Computed values

PBEsol + non-self-consistent spin-orbit coupling on rescaled r2SCAN geometries predicts that a freestanding 0.69-nm-thick (100)-oriented thin film of tetragonal NbAs in I4_1md (4-atomic-layer slab, ordered O adsorption on the top side at a coverage of 2.4 × 10¹⁴ atoms/cm², conduction along [001] at 300 K) (remark: not checked against measurements; a slightly lower magnetic state may exist; for the clean film: a slightly lower magnetic state may exist) has a ratio to the clean film's ballistic conductance (along the same crystal direction) of 0.689.